DFT results

crystal; symmetry; system; theory; remark; result
orthorhombic Ag2Sr; Imma, No. 74; (011) surface, outermost layer Ag, subsurface SrAg; DFT (r2SCAN); -; work function Φ 3.3 eV
tetragonal InMg2AgSe4; I-42m, No. 121; indium monovacancy; r2SCAN+rVV10 with HSE06 band edges; further charges may be stable; "charge-state transition level (−2/−3) referenced to the VBM 2.14 eV; charge-state transition level (−2/−3) under the CBM 0.07 eV"
half-Heusler TiRhSb; F-43m; (100) surface, ending in TiSb over Rh, from the bulk band edges; hybrid DFT (HSE06); -; valence band maximum below the vacuum level 4.5 eV
rhombohedral AlGa3O6; R-3, No. 148; aluminum monovacancy; hybrid DFT (HSE06); -; PL FWHM (300 K, electron capture, initial charge -2) 0.75 eV
cubic Cr4AlNiS8; F-43m, No. 216; (310) surface, outermost layer NiCrS2 (out of NiAlCr2S4), subsurface half a plane of Cr2S4, AlCrS2 (out of NiAlCr2S4) and Cr2S4; DFT (r2SCAN); -; "surface relaxation Δz of the outer S atoms (relative to the slab center, outward positive) 0.06 Å; surface relaxation Δz of the outer Cr atoms (relative to the slab center, outward positive) -0.23 Å; surface relaxation Δz of the outer Ni atoms (relative to the slab center, outward positive) -0.55 Å"
BiInSe3; Cmc21; -; r2SCAN+rVV10; -; "ionization potential of the 2D sheet 6.06 eV; χ (monolayer) 4.65 eV; layer thickness between outermost atomic planes 7.03 Å; bulk layer spacing d 10.00 Å; closest interlayer contact distance 3.71 Å"
tetragonal Zn3MgS4; I-42m, No. 121; sulfur-on-zinc antisite defect, 4d site at (0, 0.5, 0.25); r2SCAN with HSE06 band edges; further charges may be stable; "charge-state transition level (−1/−2) referenced to the VBM 2.48 eV; charge-state transition level (−1/−2) under the CBM 1.14 eV"
In2SeS2; P-3m1; S vacancy; r2SCAN+rVV10 with HSE06 band edges; "further charges may be stable; By its imaginary polar vibration the perfect crystal would distort at 0 K, and these numbers are for the undistorted form"; "charge-state transition level (+2/+1) referenced to the VBM 1.05 eV; charge-state transition level (+2/+1) under the CBM 0.00 eV; charge-state transition level (+1/0) referenced to the VBM 1.05 eV; charge-state transition level (+1/0) under the CBM 0.00 eV"
TlI-type tin(II) sulfide; -; chlorine atom occupying a sulfur lattice site; hybrid DFT (HSE06); By its imaginary polar vibration the perfect crystal would distort at 0 K, and these numbers are for the undistorted form; "charge-state transition level (+1/0) referenced to the VBM 0.57 eV; charge-state transition level (+1/0) under the CBM 0.00 eV"
tetragonal Zr3GeO8; I-42m, No. 121; chlorine atom occupying an oxygen lattice site, 8i site, fractional coordinates 0.21, 0.21, 0.41, growth regime where this defect forms most readily; r2SCAN with HSE06 band edges; further charges may be stable; "defect formation energy of the +1 charge state for EF at the valence band edge -0.93 eV; defect formation energy of the 0 charge state for EF at the valence band edge 4.02 eV"
tetragonal SrBa4F10; I4/m, No. 87; (121) surface, outermost layer F, subsurface 4 F; DFT (r2SCAN); -; E_surf 0.3 J/m²
calcite-type magnesium carbonate; -; scandium atom occupying a magnesium lattice site; DD-RSH-CAM; -; "charge-state transition level (−2/−3) referenced to the VBM 9.16 eV; charge-state transition level (−2/−3) under the CBM 0.99 eV"
tetragonal Ni4Ti3Sb4; I-42m, No. 121; (001) surface, outermost layer half a plane of Ni, subsurface Sb, from the bulk band edges; hybrid DFT (HSE06); -; valence band maximum below the vacuum level 4.4 eV
rhombohedral lanthanum nickel manganite; R-3, No. 148; (10-14) surface, outermost layer 2 O, subsurface La2NiMnO2; r2SCAN+U; -; E_surf 1.3 J/m²
monoclinic lithium indium diphosphate (LiInP2O7); P21, No. 4; (100) surface, outermost layer O, subsurface O; DFT (r2SCAN); -; surface relaxation Δz of the outer O atoms (relative to the slab center, outward positive) -0.11 Å
monoclinic AlAgSeS; Cc, No. 9; nitrogen atom occupying a sulfur lattice site; hybrid DFT (HSE06); further charges may be stable; "charge-state transition level (0/−1) referenced to the VBM 0.50 eV; charge-state transition level (0/−1) under the CBM 2.18 eV"
monoclinic C5H3CuN5O2; C2/c, No. 15; -; hybrid DFT (HSE06); -; theoretical monolayer energy gap 2.97 eV
orthorhombic cesium copper tribromide (CsCuBr3); C2221, No. 20; (110) surface, outermost layer Cs, subsurface Br, from the bulk band edges; hybrid DFT (HSE06); -; valence band maximum below the vacuum level 6.0 eV
rhombohedral SnBi6Se10; R-3m, No. 166; (0001) surface, outermost layer Se, subsurface Bi, Se, Bi, Se, Se, Bi, Se and Sn, from the bulk band edges; r2SCAN+rVV10; -; valence band maximum below the vacuum level 5.7 eV
aluminum nitride (AlN); -; pair made of a carbon atom occupying a nitrogen lattice site and a silicon atom occupying an aluminum lattice site; hybrid DFT (HSE06); -; "binding energy (Fermi level in the middle of the gap, isolated defects minus complex) 1.24 eV; binding energy (Fermi level at the conduction band minimum, isolated defects minus complex) 1.12 eV; binding energy (neutral defects, isolated defects minus complex) 5.16 eV"
triclinic V2LuO6; P-1, No. 2; (001) surface, outermost layer O, subsurface O and V, from the bulk band edges; r2SCAN+U; -; electron affinity χ 5.0 eV
monoclinic HZO (HfZrO4); Pc, No. 7; pair made of an aluminum atom occupying a zirconium lattice site and an yttrium atom occupying a zirconium lattice site, long-range-ordered alloy; hybrid DFT (HSE06); -; "total magnetization for charge state q = 0 0 Bohr magnetons; total magnetization for charge state q = -2 0 Bohr magnetons"
orthorhombic AgYBaSe2S; Cmcm, No. 63; (011) surface, outermost layer Ag, subsurface Se, from the bulk band edges; r2SCAN+rVV10; -; valence band maximum below the vacuum level 5.4 eV
monoclinic Zr2Sc2O7; C2/m, No. 12; (111) surface, outermost layer O, subsurface O and Sc; DFT (r2SCAN); -; "filled surface-state level above Ev 0.23 eV; direction-averaged surface stress (tensile positive) 1.4 N/m"
orthorhombic Bi2Ca3O7; Cmc21, No. 36; (010) surface, outermost layer 4 O, subsurface O; DFT (r2SCAN); -; work function Φ 4.7 eV
tetragonal NiBa2F6; I4/mmm, No. 139; (001) surface, outermost layer NiF2, subsurface F and, on the other side, outermost layer F, subsurface Ba; r2SCAN+U; -; "averaged surface energy E_surf 0.75 J/m²; empty surface state depth below EC 1.04 eV; average isotropic surface stress (positive = tensile) 1.9 N/m"
monoclinic silver tetrachloroaurate (AgAuCl4); C2/c, No. 15; (112) surface, outermost layer Cl, subsurface Cl; r2SCAN+rVV10; -; surface relaxation Δz of the outer Cl atoms (relative to the slab center, outward positive) 0.14 Å
monoclinic IrPtTe4; P2/m, No. 10; -; r2SCAN+rVV10; -; "minimum Ir–Te interatomic distance 2.64 Å; minimum Pt–Te interatomic distance 2.68 Å"
tetragonal Ni2La3B2N3; I4/mmm, No. 139; (101) surface, outermost layer La, subsurface N and La; DFT (r2SCAN); -; work function Φ 2.3 eV
rhombohedral barium orthovanadate (Ba3V2O8); R-3m, No. 166; (10-11) surface, outermost layer half a plane of Ba, subsurface Ba and O, from the bulk band edges; DFT (r2SCAN); -; electron affinity χ 0.7 eV
orthorhombic CdSb2; Pna21, No. 33; (010) surface, outermost layer Cd, subsurface Sb and Sb, from the bulk band edges; r2SCAN+rVV10; -; electron affinity χ 3.5 eV
cubic In8SbAs7; F-43m, No. 216; (111) surface, outermost layer 4 In, subsurface SbAs3; r2SCAN+rVV10; -; work function Φ 3.3 eV